crystal, case, theory, remark, Hill bulk modulus [GPa], Hill shear modulus [GPa]
"polar orthorhombic (Pca2_1) ZrO2, La on 6.25% of cation sites, Ce on 3.12% of cation sites, compensating O vacancies on 1.56% of O sites", "stress-free, one quasi-random Zr29La2CeO63 cell", hybrid DFT (HSE06), not checked against measurements, 192, 93
polar orthorhombic (Pca21) HfO2 with Nb on 12.5% of the cation sites and N on 6.25% of the anion sites, "stress-free, one quasi-random Hf28Nb4O60N4 cell", DFT (LDA), not checked against measurements, 242, 120
"(Mg, Nb) co-doped monoclinic ZrO2 (P21/c) with 3.12% Mg and 6.25% Nb on the cation sites", "stress-free, one quasi-random Zr29Nb2MgO64 cell", r2SCAN+rVV10, not checked against measurements, 164, 90
polar orthorhombic (Pca21) ZrO2 with Fe on 18.8% of the cation sites and compensating vacancies on 4.69% of the O sites, "stress-free, one quasi-random Zr26Fe6O61 cell", DFT-PBEsol, "not checked against measurements; the gap is narrow, which makes responses unsure", 147, 70
polar orthorhombic (Pca21) Hf0.5Zr0.5O2 with S on 6.25% of the anion sites, "stress-free, one quasi-random Hf16Zr16O60S4 cell", r2SCAN+rVV10, not checked against measurements, 205, 92
tetragonal (P42/nmc) ZrO2 with Al on 3.12% of the cation sites and F on 1.56% of the anion sites, "stress-free, one quasi-random Zr31AlO63F cell", r2SCAN+rVV10, not checked against measurements, 189, 68
"Pca2_1 ZrO2:Ta with 12.5% Ta and 3.12% charge-compensating vacancies, both on the cation sublattice", "stress-free, one quasi-random Zr27Ta4O64 cell", r2SCAN+rVV10, not checked against measurements, 196, 102
polar orthorhombic (Pca21) Hf0.5Zr0.5O2 with Al on 18.8% of the cation sites and compensating vacancies on 4.69% of the O sites, "stress-free, one quasi-random Hf13Zr13Al6O61 cell", r2SCAN+rVV10, not checked against measurements, 180, 90